According to HSE06, rhombohedral vanadium niobium molybdenum phosphide (VNbMoP₃) [R3] ((0001) biaxial strain, ε = +1.6%) has a computed band-gap energy of 0.00 eV.

At the MACE-MPA-0 (machine-learned potential) level, trigonal LaSc₂NS₂ [P3̄m1] shows an average volume per atom of 17.7 Å³/atom.

According to PBEsol, Mg3Ti2Ru [P4/mmm] has an electronic density of states near the Fermi level (within about 0.2 eV) of 1.038 states/eV per atom, a modulus of rigidity (Hill average) of 34.39 GPa, an aggregate Young's modulus Y (VRH) of 89.15 GPa, an elastic stiffness coefficient c11 of 165.1 GPa, an elastic stiffness coefficient c12 of 30.00 GPa and an elastic stiffness coefficient c13 of 57.42 GPa.

According to PBEsol, rhombohedral sodium silver scandium chloride (NaAg₂ScCl₆) [R3̄] (uniaxially strained by -1% along [11̄00]) has a lowest optical phonon frequency at Γ (imaginary shown as negative) of 36.65 cm-1, a mean clamped-ion dielectric constant of 3.905 and an orientationally averaged refractive index in the long-wavelength limit of 1.976.

According to PBEsol, NbRuMo4 [Cmmm] (remark: without LO-TO splitting) has a top zone-centre optical mode of 259 cm-1.

According to PBEsol, orthorhombic scandium sesquiselenide [Pnma] ((001) biaxial strain, ε = +4.5%) (remark: without LO-TO splitting) has a top zone-centre optical mode of 267 cm-1.

At the r2SCAN level, ZnTiGa2 [P4/mmm] shows a ρ_calc of 7.066 g/cm^3, a nearest-neighbor distance averaged over all atoms of 2.749 angstrom, a lattice parameter a of 3.929 angstrom, a lattice parameter c of 3.847 angstrom and an average nearest-neighbor distance at the 12-coordinate Zn site of 2.759 angstrom.

According to r2SCAN, monoclinic Na₆H₄IBr [C2/m] has a heat of formation of -0.67 eV per atom.

At the PBEsol level, tetragonal Sc₂AsO₂ [I4/mmm] shows a ρ_calc of 4.405 g/cm^3, a nearest-neighbor distance averaged over all atoms of 2.268 angstrom, a lattice parameter a of 3.527 angstrom, a lattice parameter c of 11.93 angstrom and an average nearest-neighbor distance at the 4-coordinate Sc site of 2.043 angstrom.

At the r2SCAN level, SrN3Br [P21/m] (on the lattice of SrN3Cl) shows a lowest optical phonon frequency at Γ (imaginary shown as negative) of 84.70 cm-1, a mean clamped-ion dielectric constant of 3.376 and an orientationally averaged refractive index in the long-wavelength limit of 1.837.

At the r2SCAN level, Al3PAs2 [P3m1] (+2% uniaxial strain along [1-100]) shows a computed lowest direct bandgap of 2.549 eV.

At the PBEsol level, orthorhombic gallium aluminum nitride (GaAl₂N₃) [Imm2] (under 20 GPa) (remark: without LO-TO splitting) shows a top zone-centre optical mode of 803 cm-1.